Simulation summary

Task: estimate the GGA-PBE result for a V_{Nb} (q = 0) center in TiNb2Al9 [C2/m, no. 12] (36-atom cell, from the pure elements).
Answer: formation energy 2.54 eV

Q: What does r²SCAN give for a B_{i} (q = 0) center in ThNi2 [Fd-3m, no. 227] (24-atom cell, Th-rich)?
A: The formation energy is 0.25 eV.

Task: estimate the SevenNet-l3i5 (machine-learned potential) result for a V_{Si} (q = 0) center (site 2 of 2) in NbTi3Si4 [Pmmm, no. 47] (32-atom cell, from the pure elements).
Answer: formation energy 1.24 eV

Q: What does GGA-PBEsol give for an In_{Li} (q = 0) center in InLiO [P4/mmm, no. 123] (24-atom cell, from the pure elements)?
A: The formation energy is 1.44 eV.

Q: What does GGA-PBEsol give for a He_{i} (q = 0) center in Na2CdSiO4 [C2221, no. 20] (32-atom cell, from the pure elements)?
A: The formation energy is 0.49 eV.

Task: estimate the r²SCAN result for a P_{Al} (q = 0) center (next to 1 As and 3 P) in GaAl5AsP5 [Pmm2, no. 25] (24-atom cell, from the pure elements) (remark: doubtful: it includes the strain energy of another functional's geometry).
Answer: formation energy 3.35 eV

Q: What does GGA-PBE give for a Cu_{i} (q = 0) center in ordered In0.5Al0.5P [P-4m2, no. 115] (32-atom cell, from the pure elements)?
A: The formation energy is 1.79 eV.

Task: estimate the revPBE result for a neutral Ti vacancy (site 1 of 2) in Ti5SiN8 [I-4] (28-atom cell, from the pure elements) (remark: doubtful: it includes the strain energy of another functional's geometry).
Answer: formation energy 10.21 eV

Task: estimate the GGA-PBEsol result for a V_{O} (q = 0) center (next to 1 Ge and 2 Si) in SnGeSi2O8 [Cmm2, no. 35] (24-atom cell, from the pure elements).
Answer: formation energy 4.64 eV

Task: estimate the PET-OMat-S (machine-learned potential) result for a V_{Ge} (q = 0) center (site 6 of 7) in ordered Sn0.125Ge0.875 [P3m1, no. 156] (32-atom cell, Sn-rich).
Answer: formation energy 2.40 eV

Q: What does GGA-PBEsol give for a neutral C vacancy in PbGeC2 [P-4m2] (32-atom cell, from the pure elements)?
A: The formation energy is -0.01 eV.

Q: What does GGA-PBE give for a neutral H interstitial in W [Im-3m] (32-atom cell, from the pure elements) (remark: doubtful: it includes the strain energy of another functional's geometry)?
A: The formation energy is 1.00 eV.

Task: estimate the vdW-DF-cx result for a V_{W} (q = 0) center (site 2 of 2) in ordered Mo0.25W0.75S2 [Imm2, no. 44] (24-atom cell, from the pure elements) (remark: doubtful: it includes the strain energy of another functional's geometry).
Answer: formation energy 6.03 eV

Task: estimate the GGA-PBE result for a V_{Ga} (q = 0) center (site 2 of 2) in defect chalcopyrite ZnGa2Te4 (35-atom cell, from the pure elements).
Answer: formation energy 2.02 eV

Task: estimate the PW91 result for a Si_{Ge} (q = 0) center in ordered Ge0.2Si0.8 [R-3m, no. 166] (30-atom cell, Ge-rich) (remark: doubtful: it includes the strain energy of another functional's geometry).
Answer: formation energy -0.09 eV

Q: What does PBE+D3(BJ) give for a V_{Cd} (q = 0) center (site 3 of 5) in Cd5ZnSSe5 [P3m1, no. 156] (36-atom cell, from the pure elements) (remark: doubtful: it includes the strain energy of another functional's geometry)?
A: The formation energy is 3.42 eV.

Q: What does PBE+D3 give for a V_{Bi} (q = 0) center (site 2 of 3) in BiSbTe2 [P3m1, no. 156] (36-atom cell, from the pure elements) (remark: doubtful: it includes the strain energy of another functional's geometry)?
A: The formation energy is 1.63 eV.

Q: What does r²SCAN give for a V_{Ru} (q = 0) center in B2 TiRu (32-atom cell, Ti-rich)?
A: The formation energy is 1.29 eV.

Q: What does r²SCAN give for a V_{Co} (q = 0) center in Co2ZrSi2 [Fmmm, no. 69] (under -1% of biaxial strain in the (110) plane (on the ordered crystal's own axes), 25-atom cell, from the pure elements) (remark: doubtful: it includes the strain energy of another functional's geometry)?
A: The formation energy is 1.44 eV.

Task: estimate the LDA result for a Ge_{Si} (q = 0) center in ordered Ge1.5Si1.5N4 [P-6, no. 174] (28-atom cell, from the pure elements) (remark: doubtful: it includes the strain energy of another functional's geometry).
Answer: formation energy 2.40 eV

Q: What does LDA give for a Hf_{i} (q = 0) center in Y2HfSiO7 [Cm, no. 8] (33-atom cell, from the pure elements) (remark: doubtful: it includes the strain energy of another functional's geometry)?
A: The formation energy is 3.56 eV.

Q: What does r2SCAN+D3(BJ)+SOC give for a V_{Se} (q = 0) center (site 2 of 6) in In8TeSSe6 [Cm, no. 8] (32-atom cell, from the pure elements) (remark: doubtful: it includes the strain energy of another functional's geometry)?
A: The formation energy is 2.82 eV.

Q: What does PBEsol+D3 give for a neutral Cd vacancy in Cd4Se3S [P-43m] (32-atom cell, from the pure elements) (remark: doubtful: it includes the strain energy of another functional's geometry)?
A: The formation energy is 3.58 eV.

Q: What does r2SCAN+D3(BJ)-ATM give for a V_{Ti} (q = 0) center in TiMo [Cmmm, no. 65] (32-atom cell, Ti-rich) (remark: doubtful: it includes the strain energy of another functional's geometry)?
A: The formation energy is 2.94 eV.